1. rhombohedral MgCdO2 in R-3m, No. 166: HSE06 hybrid DFT (remark: or more) smallest HSE06 direct gap between the first and second conduction bands near the band edge 3 eV
2. natisite-type Li2VSiO5: HSE06 hybrid DFT (remark: the magnetic order is undecided) magnetic moment per atom 0.0 Bohr magnetons per atom
3. Ta3MnFe8 in P3m1: r2SCAN meta-GGA V/N 13 A^3/atom
4. (110) tetragonal Hf2Si surface in I4/mcm, No. 140: DFT-LDA surface energy 2.8 J/m2
5. monoclinic Ca2Ti3O8 in C2/m, No. 12: DD-r²SCANH DD-r2SCANH minimum direct gap minus fundamental gap 0.21 eV
6. SrHf4Se8 in R-3m: r2SCAN meta-GGA V/N 28 A^3/atom
7. tetragonal MnCo5Ga2 in I4/mmm, No. 139: r2SCAN meta-GGA bulk modulus 190 GPa
8. (111) orthorhombic Gd2BeSi3 surface in Fmmm, No. 69: r2SCAN meta-GGA non-dissociative H2 adsorption energy with the r2SCAN functional -0.19 eV
9. rhombohedral Fe3Co3Si2 in R3m, No. 160: r2SCAN meta-GGA calculated density 7.68 g/cm3, ΔE vs. competing phases -2 meV per atom, cohesive energy (E_coh) 5.06 eV/atom, DOS at the Fermi level 0.18 per eV per atom
10. orthorhombic Hf3TiN2 in Amm2, No. 38: r2SCAN meta-GGA calculated density 11.59 g/cm3, ΔE vs. competing phases 35 meV per atom, cohesive energy (E_coh) 6.91 eV/atom, DOS at the Fermi level 0.42 per eV per atom
11. orthorhombic K2PbCl4 in Pbam, No. 55: r²SCAN+rVV10 calculated density 3.32 g/cm3, ΔE vs. competing phases 14 meV per atom, cohesive energy (E_coh) 3.39 eV/atom
12. orthorhombic SiSe in Cmc21, No. 36: r²SCAN+rVV10 energy cost of exfoliation per unit area (ΔE_exf) 16.8 meV Å⁻², exfoliation energy without dispersion correction 3.96 meV Å⁻²